Task: estimate the LDA result for WNb2Se2S4 (space group Cm).
Answer: DOS within ~0.4 eV of EF 0.350 states/eV per atom

Task: estimate the PET-OMat-S (machine-learned potential) result for a Zn dopant on a Ni site (Zn_Ni) (site 2 of 2) in Al5Ni4Ti (space group P4/mmm) (substituted fraction x = 1/16).
Answer: ΔE_sub 1.41 eV

Q: What does HSE06 give for the V2CGe(11-20) surface (space group R3m) (film 7.4 angstroms in thickness)?
A: The DOS within ~0.2 eV of EF is 0.273 states/eV per atom, the degree of spin polarisation around EF is -5.80 % and the highest spin moment of any atom is 1.425 μB.

Q: What does HSEsol give for a neutral Fe-on-vanadium antisite defect (Fe_V) in iron orthovanadate (space group I-4m2) (24-atom supercell)?
A: The calculated energy separation between the highest filled and lowest empty states is 2.038 eV, the net spin magnetic moment per cell is 3 μB and the highest spin moment of any atom is 3.830 μB.

Task: estimate the PBEsol result for MoVTa8 (space group Cm).
Answer: mean atomic volume 17.0 Å3/atom

Q: What does LDA give for ZrTl2Br6 (space group R-3)?
A: The direction-averaged hole mass mh (harmonic mean) is 1.277 mₑ.

Task: estimate the r2SCAN result for ordered Ba0.5Sr0.5Se0.75Te0.25 (space group I4/mmm).
Answer: stiffness matrix element C44 17.46 GPa, ΔH_mix relative to Ba4Se3Te (I4/mmm) and Sr4Se3Te (I4/mmm) 37.59 meV atom⁻¹, Voigt-Reuss-Hill Poisson ratio ν_VRH 0.244, vL (polycrystal) 3.857 km s⁻¹, isotropic aggregate VS 2.244 km s⁻¹ and θD^el 224.6 K

Q: What does HSE06+D3(BJ) give for a sheet of Nb2Te (space group P4/nmm) (2 layers)?
A: The DOS within ~0.2 eV of EF is 0.588 states/eV per atom.

Q: What does r2SCAN give for the Al6Cu3Ir(11-20) surface (space group P3m1) (film 8.3 angstroms in thickness)?
A: The WF is 4.72 eV.

Task: estimate the WC result for a neutral P-on-Pd antisite (10-fold site) in Y2Pd6P3 (space group P31m) (33-atom cell, from the pure elements) (remark: doubtful: it includes the strain energy of another functional's geometry).
Answer: formation energy E_f 0.44 eV

Task: estimate the TM result for Fe3Pt2 (space group I4/mmm).
Answer: calculated VBM–CBM gap 0.00 eV

Q: What does r2SCAN+SOC give for Cd substituting for Ir (next to 3 Ir and 7 Si) in Ir4Si5 (space group P21/m) (1 in 16) (remark: doubtful: it includes the strain energy of another functional's geometry)?
A: The ΔE_sub is 3.85 eV.

Task: estimate the r2SCAN result for the neutral Rb vacancy (V_Rb) in NbRb2SeCl5 (space group I4mm) (36-atom cell, μi = μi(pure element)).
Answer: formation energy E_f 5.02 eV

Task: estimate the HSE06 result for an As dopant on a Ge site (As_Ge) in Cu2Au3Ge (space group P4/mmm) (substituted fraction x = 1/4) (remark: doubtful: it relaxed to a cell whose proportions differ from the given one's by over 8%).
Answer: ΔE_sub 0.09 eV

Q: What does TM give for the WTa2(10-10) surface (space group P-3m1) (film 7.9 angstroms in thickness) (remark: doubtful: it includes the strain energy of another functional's geometry)?
A: The surface energy γ is 3.61 J m⁻².

Task: estimate the r2SCAN result for a neutral Zn-on-Mg antisite defect (Zn_Mg) in ordered SrMg0.5Zn0.5Bi2 (space group C2) (32-atom cell, μi = μi(pure element)).
Answer: formation energy E_f 0.88 eV

Task: estimate the PBEsol result for the (11-20) surface of HfZrAsP (space group P-3m1) (7.4 Å film).
Answer: DOS within ~0.2 eV of EF 0.593 states/eV per atom

Task: estimate the v2-sregTM result for MoCrSr4O8 (space group Cmmm).
Answer: calculated VBM–CBM gap 0.00 eV

Q: What does AM05 give for Ti6C3O2 (space group C2/m) (remark: doubtful: it includes the strain energy of another functional's geometry)?
A: The E_f is -1.64 eV per atom.

Task: estimate the r2SCAN result for a Br dopant on a S site (Br_S) (site 3 of 4) in Zn3Cd4S4Se3 (space group R3m) (substituted fraction x = 1/12).
Answer: calculated widest DOS gap near the Fermi level EF 0.993 eV and calculated energy separation between the highest filled and lowest empty states 0.000 eV

Q: What does PBEsol give for the (100) surface of FePt4Ni3 (space group I4/mmm) (3.8 Å film) (remark: doubtful)?
A: The degree of spin polarisation around EF is -51.27 %.

Task: estimate the PBEsol result for the PdV(001) surface (space group P4/nmm) (film 5.9 angstroms in thickness).
Answer: WF 4.97 eV

Q: What does PBEsol give for Cd3Mg3SSe5 (space group Cm)?
A: The bulk modulus K is 51 GPa.

Q: What does r2SCAN give for Au substituting for Pt (next to 8 Al, 1 Cu, 4 Ni and 1 Pt) in Pt2Ni3CuAl6 (space group Cm) (1 in 6)?
A: The ΔE_sub is 1.70 eV.